First-principles data

## thortveitite (Sc2Si2O7), +2% biaxial strain in the (001) plane
DFT (LDA) results
electron effective mass: 2.03 m_e

## ordered Hf0.5Zr0.5O2 (Pc), +2.25% biaxial strain in the (010) plane, other dimensions held
DFT-PBE results
electron effective mass: 2.03 m_e

## La2O2Se (P-3m1), -2% uniaxial strain along [0001]
DFT (LDA) results
remark: doubtful
electron effective mass: 0.88 m_e

## TiSi2O6 (C2), +1% biaxial strain in the (100) plane
DFT (r2SCAN) results
remark: doubtful
electron effective mass: 5.58 m_e

## ordered Hf0.5Zr0.5I2Cl2 (P2), on the lattice of HfZrBr4Cl4
GLLB-SC results
remark: doubtful
electron effective mass: 0.96 m_e

## GeBi3SbTe7 (P3m1)
rev-vdW-DF2 results
electron effective mass: 0.11 m_e

## ordered Ga1.5Al1.5Sb1.5As0.5Bi (Cm), at 4.5 GPa
DFT-PBE results
remark: doubtful
electron effective mass: 0.03 m_e

## In2Ga2SSe3, sheet
DFT-PBEsol results
electron effective mass: 0.20 m_e

## CdCl2, sheet
rSCAN results
electron effective mass: 0.47 m_e

## monoclinic Li2ZrO3 (C2/c)
DFT-PBE results
electron effective mass: 0.78 m_e

## Li3InAs2Mo2O14 (P-1)
DFT-PBE results
electron effective mass: 3.18 m_e

## ordered AlAs0.5Sb0.5 (P3m1), +1% uniaxial strain along [0001]
PBE+D3(BJ) results
electron effective mass: 0.11 m_e

## ordered Hf0.5Ti0.5S2, nanosheet
DFT-PBEsol results
remark: doubtful
electron effective mass: 0.40 m_e

## ordered ZnSe0.8Te0.2 (Imm2)
optB88-vdW results
electron effective mass: 0.08 m_e

## CdMg3S3Te (P3m1), +1% biaxial strain in the (0001) plane
GLLB-SC results
electron effective mass: 0.28 m_e

## BaAl2HfO6 (R32)
DFT-PBE results
electron effective mass: 0.55 m_e

## ordered Sn0.125Si0.875C (P3m1)
DFT-PBEsol results
electron effective mass: 0.38 m_e

## ordered Hf0.5Zr0.5SiO4 (P2)
DFT-PBE results
electron effective mass: 1.66 m_e

## NaLiNb2O6 (R3)
DFT-PBEsol results
electron effective mass: 1.44 m_e

## cubic Sr2CdWO6, at 2 GPa
DFT (LDA) results
electron effective mass: 2.10 m_e

## sibirskite (CaHBO3), +2% biaxial strain in the (001) plane
DFT-PBE results
electron effective mass: 0.52 m_e

## Zn3GeO4 (R3m)
DFT-PBE results
remark: doubtful: the gap is so narrow that the bands may be inverted
electron effective mass: 0.16 m_e

## Hf3SiO8 (Amm2)
DFT-PBEsol results
electron effective mass: 0.75 m_e

## Hf3ZrO8 (Amm2), -0.8% uniaxial strain along [100]
r²SCAN+rVV10 results
electron effective mass: 0.90 m_e

## LiInO2 (I41/amd), at 10 GPa
rSCAN results
electron effective mass: 0.34 m_e

## MgSnO3 (Pca21), on the lattice of CdSnO3
DFT-PBEsol results
electron effective mass: 0.19 m_e

## monoclinic HfO2 (P21/c), -0.5% biaxial strain in the (100) plane
optB86b-vdW results
electron effective mass: 1.50 m_e

## CsRbTiCl6 (F-43m)
rSCAN results
remark: doubtful
electron effective mass: 2.66 m_e

## NaLi2Bi3S6 (C2/m), +3% biaxial strain in the (010) plane, other dimensions held
PBE+D4 results
electron effective mass: 0.25 m_e

## ordered Ge0.5Si0.5O2 (Imm2), at 2.5 GPa
GLLB-SC results
electron effective mass: 0.69 m_e

## SbTaCl8 (Cmmm), at 1.5 GPa
optB88-vdW results
electron effective mass: 0.54 m_e

## Hf2ZrSiO8 (C222)
DFT (r2SCAN) results
electron effective mass: 0.82 m_e